LaYPd4Ga2 (space group P-6m2) by r2SCAN meta-GGA -> unscreened intraband plasma energy 4.80 eV, lowest of the three principal unscreened plasma energies 3.23 eV, lowest bulk plasmon energy 12.20 eV, plasmonic FOM (−Re ε/Im ε) at 633 nm 0.78, total solar absorptance of an opaque surface 38 %, luminous transmittance T_lum for a 10 nm thin film 52 %
K3LiPtO4 (space group C2/c) by r2SCAN meta-GGA -> m_e* along a 14 m₀, electron effective mass along b 18 m₀
Cu5Zn7Ga (space group Imm2) by r2SCAN meta-GGA -> absorption cross section per particle volume (C_abs/V) for a small sphere immersed in water, 400 to 700 nm 9.2 μm²/μm³, absorption cross section per particle volume (C_abs/V) for a small sphere immersed in water, 700 to 1350 nm 1.9 μm²/μm³
Na2Cr2SnSe6 (space group C2/m) by r2SCAN meta-GGA -> hull distance 0.0 meV per atom, energy of cohesion 3.44 eV/atom, density 4.76 g/cc, spin-orbit-corrected formation energy per atom -0.931 eV/atom
K2AmF6 (space group Immm) by r2SCAN meta-GGA -> enthalpy of formation -3.42 eV/atom
Cs4In3PuBr12 (space group Im-3m) by HSE06 hybrid DFT -> computed band gap E_g 0.00 eV
Ca2CuN (space group Cmcm) by r2SCAN meta-GGA -> lightness (L*) 70, CIELAB a* (+ red, − green) 4, CIE b* -1, CIELAB chroma 4
Cs2CuMnCl6 (space group P4/nmm) by r²SCAN+U+rVV10 shifted to the HSE06 gap -> computed absorption onset relative to the band gap 0.13 eV, E_onset (direct absorption, α = 10/μm) 1.86 eV, α_direct at λ = 589 nm 22 per μm, η_max of an ideal 0.5 μm thick solar cell (direct transitions only) 25.1 %
CaCu9Sn2 (space group P4/mbm) by r2SCAN meta-GGA -> unscreened intraband plasma energy 3.65 eV, lowest of the three principal unscreened plasma energies 3.24 eV, lowest bulk plasmon energy 12.91 eV, plasmonic FOM (−Re ε/Im ε) at 633 nm 0.30, total solar absorptance of an opaque surface 32 %, luminous transmittance T_lum for a 10 nm thin film 20 %
CsYCoS3 (space group Cmcm) by r²SCAN+rVV10 shifted to the HSE06 gap -> long-wavelength refractive index 2.18, clamped-ion dielectric permittivity ε(∞) 4.77, refractive index n (λ = 589 nm) 2.33, Δn (long-wavelength limit) 0.220, birefringence (λ = 589 nm) 0.338, E_onset (direct absorption, α = 1/μm) 2.57 eV
NbW2Mo (space group Fm-3m) by r2SCAN meta-GGA -> reflectivity at 450 nm 55 %, reflectivity at 550 nm 56 %, reflectivity at 633 nm 60 %, reflectivity at 650 nm 61 %
CuGa4AlTe8 (space group P-42m) by r²SCAN+SOC -> r2SCAN-calculated gap including spin-orbit effects 0.35 eV
SrCuO2(O2) (space group P-1) by r2SCAN meta-GGA -> hole effective mass m_h* at 38° from the b* axis 3.6 m₀, hole effective mass at 44 degrees from the crystallographic a direction 4.2 m₀, valence-band hole effective mass at an angle of 35° to c 8.5 m₀
La2Sc2Ga2O (space group I4/mmm) by r2SCAN meta-GGA (remark: metallic, and in good metals electrons carry most of the heat) -> K/G 1.43, longitudinal wave speed c_L 4.75 km/s, shear-wave speed c_s 2.86 km/s, average elastic wave velocity v_m 3.16 km/s, Debye temp. 333 K, minimum lattice thermal conductivity 0.73 W/m-K
Hf2NbRh (space group P4/mmm) by r2SCAN meta-GGA -> reflectivity at 450 nm 53 %, reflectivity at 550 nm 60 %, reflectivity at 633 nm 60 %, reflectivity at 650 nm 61 %
NbAsO4 (space group P-1) by r²SCAN+SOC -> spin-splitting energy ΔE (VB) 0.00 meV, valence-band spin-splitting strength α_v 0.00 eV Å, spin splitting of the conduction band 0.00 meV, spin-splitting parameter α of the conduction band 0.00 eV Å
TaNbGe2As2 (space group P4mm) by r2SCAN meta-GGA -> Nb quadrupolar coupling constant C_Q (absolute value) 52.5 MHz, highest-frequency Nb NQR line 8.75 MHz, main component V_zz of the EFG tensor at Ge -12.4 ×10²¹ V/m², EFG asymmetry (Ge) 0.08, Ge quadrupolar coupling constant C_Q (absolute value) 59.0 MHz, highest-frequency Ge NQR line 9.82 MHz
Ba5Pt2Zn5 (space group C2/m) by r2SCAN meta-GGA -> ε_2^inter(3 eV) 6.7, ε_2^inter(5 eV) 2.9
Sr7TiN6 (space group Pbcn) by r²SCAN+SOC -> spin-splitting energy ΔE (VB) 0.00 meV, valence-band spin-splitting strength α_v 0.00 eV Å, spin splitting of the conduction band 0.00 meV, spin-splitting parameter α of the conduction band 0.00 eV Å
K3NaU3S8 (space group R-3m) by r²SCAN+rVV10 shifted to the HSE06 gap -> index of refraction at 589 nm for light polarized perpendicular to the c-axis 2.81, index of refraction for c-polarized light (589 nm) 2.05
RbTl2IrBr6 (space group Pmmn) by r²SCAN+rVV10 -> hull distance 67 meV per atom, energy of cohesion 3.08 eV/atom, density 5.33 g/cc, spin-orbit-corrected formation energy per atom -0.839 eV/atom
W3B2 (space group P4/mbm) by r2SCAN meta-GGA -> unscreened intraband plasma energy 6.06 eV, lowest of the three principal unscreened plasma energies 5.51 eV, plasmonic FOM (−Re ε/Im ε) at 633 nm 0.62, total solar absorptance of an opaque surface 32 %, luminous transmittance T_lum for a 10 nm thin film 20 %, bandwidth of hyperbolic dispersion 0.00 eV
K3CuP2S7 (space group P21/c) by r²SCAN+rVV10 shifted to the HSE06 gap -> long-wavelength refractive index 2.09, clamped-ion dielectric permittivity ε(∞) 4.37, refractive index n (λ = 589 nm) 2.17, Δn (long-wavelength limit) 0.096, birefringence (λ = 589 nm) 0.125, Abbe coefficient 18
Li3CuV4O12 (space group C2) by r2SCAN meta-GGA -> energy separation between the two highest valence bands 0.36 eV
magnesium hexafluoroantimonate (MgSb2F12) (space group P-1) by r²SCAN+rVV10 -> C44 22.1 GPa, C55 23.7 GPa, C66 21.6 GPa, C14 -5.7 GPa, C15 -4.4 GPa, C16 2.4 GPa
C15H18NOP (space group P2_1) by r²SCAN+rVV10 -> m*_h,b 3.0 m₀, hole effective mass at 2 degrees from the crystallographic a direction 5.8 m₀
Y2RhSi2 (space group C2/m) by r2SCAN meta-GGA -> average Bader volume per Y atom 16.1 Å^3, average Bader volume per Rh atom 21.6 Å^3, average Bader volume per Si atom 22.2 Å^3
molybdenyl nitrate (MoO2(NO3)2) (space group P2_1/c) by r²SCAN+rVV10 -> compression modulus 11 GPa
La2PtCuAs2O2 (space group P-4m2) by r2SCAN meta-GGA -> Fermi-level density of states 0.33 per eV per atom
YAgIn2 (space group I4/mmm) by r2SCAN meta-GGA (remark: metallic, and in good metals electrons carry most of the heat) -> electronic part of the thermal conductivity at room temperature derived from the electrical resistivity via the W–F law 42 W/m-K, K/G 1.90, longitudinal wave speed c_L 3.90 km/s, shear-wave speed c_s 2.17 km/s, average elastic wave velocity v_m 2.41 km/s, Debye temp. 253 K, minimum lattice thermal conductivity 0.57 W/m-K
In3IBrCl (space group P2_1/m) by r²SCAN+rVV10 -> average volume per atom 32.4 Å³ per atom
SrCaAu4Sn2 (space group R-3m) by r2SCAN meta-GGA -> strontium 4d density of states at the Fermi energy per eV per strontium atom 0.45, calcium 3d density of states at the Fermi energy per eV per calcium atom 0.27, gold 5d density of states at the Fermi energy per eV per gold atom 0.073, tin 5s density of states at the Fermi energy per eV per tin atom 0.033, tin 5p density of states at the Fermi energy per eV per tin atom 0.57